Calculated properties

[r²SCAN] Sc3PtC4 (Immm): mean ε2 over 800–2500 nm (interband only, no Drude term) = 17
[r²SCAN] Fe3Co5 (R-3m): mean ε2 over 800–2500 nm (interband only, no Drude term) = 15
[r²SCAN] orthorhombic Pd5Ga2 (Pnma): mean ε2 over 800–2500 nm (interband only, no Drude term) = 51
[r²SCAN] orthorhombic MoRu (Cmmm): mean ε2 over 800–2500 nm (interband only, no Drude term) = 46
[r²SCAN] orthorhombic Sc2Os5B4 (Pbam): mean ε2 over 800–2500 nm (interband only, no Drude term) = 11
[r²SCAN] orthorhombic Sc6IrPt5 (Cmmm): mean ε2 over 800–2500 nm (interband only, no Drude term) = 11
[r²SCAN] tetragonal Ho2CdGe2 (P4/mbm): mean ε2 over 800–2500 nm (interband only, no Drude term) = 20
[r²SCAN] Nb2BeGe (P21/m): mean ε2 over 800–2500 nm (interband only, no Drude term) = 36
[r²SCAN] rhombohedral Sr2Au9Bi (R-3m): mean ε2 over 800–2500 nm (interband only, no Drude term) = 39
[r²SCAN] tetragonal LaScRhSi2 (I-4m2): mean ε2 over 800–2500 nm (interband only, no Drude term) = 22
[r²SCAN] orthorhombic YIrZn2 (Pnma): mean ε2 over 800–2500 nm (interband only, no Drude term) = 32
[r²SCAN] tetragonal LaRh2SbP (P4/nmm): mean ε2 over 800–2500 nm (interband only, no Drude term) = 27